Simulation summary

gaseous Hf(CF3)(NMe2)3 / PBE0-D3(BJ) / μ 4.62 D / HOMO level -6.51 eV / calculated H-L gap 6.09 eV / ZPE 675.5 kJ/mol / standard molar entropy at 298 K 615 J/(mol K) / wavenumber of the strongest IR-active mode in the harmonic approximation 2982 cm-1
gaseous C12H27S3Sb (SMILES CC(C)(C)[S][Sb]([S]C(C)(C)C)[S]C(C)(C)C), from the crystal with space group P63, 2 formula units per primitive cell, an ordered model of a disordered crystal / rev-vdW-DF2 / molecular dipole moment 3.36 D / mean r(Sb–S) 2.453 angstrom
pair of neutral Be and Al atoms in vacuum, lowest electronic state located, positive if the negative end points away from Al / scalar-relativistic r²SCAN / μ at 1.2 Å separation 0.54 D / μ at 1.3 Å separation 0.42 D / μ at 1.4 Å separation 0.28 D / μ at 1.5 Å separation 0.14 D / μ at 1.6 Å separation 0.03 D / μ at 1.8 Å separation -0.08 D
gaseous MoO(NH2)2, name: diamidooxomolybdenum / ωB97M-V without VV10//ωB97X-D3(BJ) (remark: a ground state's spin is unsure) / molecular dipole moment 3.24 D
gaseous WOF4(PMe3) / PBE0-D3(BJ) / μ 5.94 D / HOMO level -7.72 eV / calculated H-L gap 4.82 eV / ZPE 333.3 kJ/mol / standard molar entropy at 298 K 514 J/(mol K) / wavenumber of the strongest IR-active mode in the harmonic approximation 659 cm-1
gaseous NbF5(NH3) / PBE0-D3(BJ) / μ 4.66 D / HOMO level -10.76 eV / calculated H-L gap 8.29 eV / ZPE 132.0 kJ/mol / standard molar entropy at 298 K 392 J/(mol K) / wavenumber of the strongest IR-active mode in the harmonic approximation 698 cm-1
gaseous MoO(OH)ClF2 / ωB97X-D3(BJ) / molecular dipole moment 2.76 D
gaseous MgCp(OSiMe3) / PBE0-D3(BJ) / μ 2.20 D / HOMO level -7.09 eV / calculated H-L gap 6.41 eV / ZPE 522.0 kJ/mol / standard molar entropy at 298 K 485 J/(mol K) / wavenumber of the strongest IR-active mode in the harmonic approximation 1088 cm-1
gaseous Rh(acac)3, from the crystal with space group P21/c, 4 formula units per primitive cell, hypothetical packing copied from the Cr analogue / rev-vdW-DF2 / molecular dipole moment 0.01 D / lowest harmonic vibrational frequency 30 cm-1 / mean r(Rh–O) 2.003 angstrom
gaseous Zr(NMe2)(OH)3 / PBE0-D3(BJ) / μ 0.51 D / HOMO level -6.15 eV / calculated H-L gap 5.75 eV / ZPE 310.1 kJ/mol / standard molar entropy at 298 K 464 J/(mol K) / wavenumber of the strongest IR-active mode in the harmonic approximation 4010 cm-1
pair of neutral Cs and Ta atoms in vacuum, lowest electronic state located, positive if the negative end points away from Ta / scalar-relativistic r²SCAN / μ at 0.9 Å separation -5.36 D / μ at 1 Å separation -4.20 D / μ at 1.1 Å separation -2.93 D / μ at 1.2 Å separation -1.96 D / μ at 1.3 Å separation -1.04 D / μ at 1.4 Å separation -0.57 D
gaseous GaBr3(py), name: tribromo(pyridine)gallium / ωB97M-V without VV10//ωB97X-D3(BJ) / molecular dipole moment 8.67 D
gaseous SiF(SH), name: fluoro(sulfanyl)silicon / ωB97M-V without VV10//ωB97X-D3(BJ) / molecular dipole moment 1.60 D
gaseous POCl3, name: phosphoryl chloride / ωB97M-V without VV10//ωB97X-D3(BJ) / molecular dipole moment 2.55 D
gaseous Mo(iPr-guan)(C3H7N)Cl3 (C3H7N has SMILES CC(C)[N-2]), from the crystal with space group P-1, 2 formula units per primitive cell, hypothetical packing copied from the W analogue, an ordered model of a disordered crystal / rev-vdW-DF2 / molecular dipole moment 6.93 D / mean r(Mo–Cl) 2.370 angstrom / mean r(Mo–N) 2.013 angstrom
gaseous Zr(C16H34N2O2)(OiPr)2 (C16H34N2O2 has SMILES CN(CCN(C)CC([O-])C(C)(C)C)CC([O-])C(C)(C)C), from the crystal with space group P-1, 2 formula units per primitive cell, hypothetical packing copied from the Ti analogue / rev-vdW-DF2 / molecular dipole moment 3.83 D / mean r(Zr–O) 2.010 angstrom / mean r(Zr–N) 2.485 angstrom
pair of neutral B and Ge atoms in vacuum, lowest electronic state located, positive if the negative end points away from Ge / scalar-relativistic r²SCAN / μ at 0.8 Å separation 1.07 D / μ at 0.9 Å separation 1.18 D / μ at 1 Å separation 1.19 D / μ at 1.1 Å separation 1.11 D / μ at 1.2 Å separation 0.52 D / μ at 1.3 Å separation 0.34 D
gaseous AuCl(CNMe), CNMe: methyl isocyanide / PBE0-D3(BJ) / μ 9.58 D / HOMO level -7.33 eV / calculated H-L gap 6.19 eV / ZPE 128.8 kJ/mol / standard molar entropy at 298 K 343 J/(mol K) / wavenumber of the strongest IR-active mode in the harmonic approximation 2341 cm-1
gaseous GaH(NEtMe), name: (ethylmethylamido)hydridogallium / ωB97M-V without VV10//ωB97X-D3(BJ) / molecular dipole moment 0.96 D
gaseous BMe(OH)2, name: dihydroxy(methyl)borane / ωB97M-V without VV10//ωB97X-D3(BJ) / molecular dipole moment 1.49 D
pair of neutral Se and Pd atoms in vacuum, lowest electronic state located, positive if the negative end points away from Pd / scalar-relativistic r²SCAN / μ at 1.4 Å separation 0.72 D / μ at 1.5 Å separation 1.06 D / μ at 1.6 Å separation 1.32 D / μ at 1.8 Å separation 1.72 D / μ at 2 Å separation 2.03 D
an isolated pair of neutral Cl and W atoms, lowest electronic state found, positive if the W end is positive / scalar-relativistic r²SCAN / μ at 0.7 Å separation -0.25 D / μ at 0.8 Å separation 0.68 D / μ at 0.9 Å separation 0.96 D / μ at 1 Å separation -2.33 D / μ at 1.1 Å separation -0.92 D / μ at 1.2 Å separation -0.56 D
pair of neutral Cu and Xe atoms in vacuum, lowest electronic state located, positive if the negative end points away from Xe / scalar-relativistic r²SCAN / μ at 0.7 Å separation 1.89 D / μ at 0.8 Å separation 0.68 D / μ at 0.9 Å separation 0.93 D / μ at 1 Å separation 1.76 D / μ at 1.1 Å separation 2.28 D / μ at 1.2 Å separation 2.52 D
pair of neutral Al and Cl atoms in vacuum, lowest electronic state located, positive if the negative end points away from Cl / scalar-relativistic r²SCAN / μ at 0.4 Å separation -0.35 D / μ at 0.45 Å separation -0.31 D / μ at 0.5 Å separation -0.50 D / μ at 0.6 Å separation -0.48 D / μ at 0.7 Å separation 2.01 D / μ at 0.8 Å separation 2.47 D